When tetragonal scheelite lutetium niobate (+2.4% (001) biaxial strain) is calculated with r2SCAN (remark: doubtful), the m<sub>h</sub>* (harmonic average over directions) is 2.139 m0.
We ran N12 on SmCuGe (P4/nmm) (remark: not the ground state) and found that its N(E) within ~0.2 eV of E<sub>F</sub> is 2.256 states/eV per atom, its spin polarization near the Fermi level is 80.40 % and its maximum site-projected spin moment is 5.479 Bohr magnetons.
We ran LDA (VWN) on rock-salt terbium monotelluride (+2% (110) biaxial strain) and found that its N(E) within ~0.2 eV of E<sub>F</sub> is 7.679 states/eV per atom, its mean Fermi speed is 0.448 10⁵ m/s, its spin polarization near the Fermi level is -94.53 % and its maximum site-projected spin moment is 5.590 Bohr magnetons.
When AlGa<sub>7</sub>Se<sub>5</sub>Te<sub>3</sub> (#156) (+1.5% (0001) biaxial strain) is calculated with rev-vdW-DF2 (remark: doubtful: the gap is so narrow that the bands may be crossed or inverted), the computed energy band gap is 0.07 eV.
We ran PBEsol on BePSbSn (#9) (remark: without LO-TO splitting) and found that its highest optical phonon frequency at Γ is 590 cm⁻¹.
When IrRh<sub>4</sub> (#87) is calculated with SevenNet-0 (machine-learned potential), the polycrystalline shear modulus in the Voigt-Reuss-Hill approximation is 63.45 GPa, the Young's modulus E in the Hill approximation is 175.8 GPa, the stiffness matrix element C11 is 323.3 GPa, the stiffness matrix element C12 is 211.1 GPa, the stiffness matrix element C13 is 231.8 GPa and the stiffness matrix element C33 is 305.4 GPa.
We ran r2SCAN on BaMnP<sub>2</sub>V (#119) (remark: doubtful) and found that its V/N is 20.8 Å^3/atom.
When Cs<sub>3</sub>FH<sub>2</sub> (#71) is calculated with PBEsol, the m<sub>h</sub>* (harmonic average over directions) is 1.026 m0, the median energy of optical excitations is 8.311 eV, the total-energy difference E − E_Cmcm is -0.40 meV atom⁻¹, the polycrystalline shear modulus in the Voigt-Reuss-Hill approximation is 8.65 GPa and the Young's modulus E in the Hill approximation is 21.53 GPa.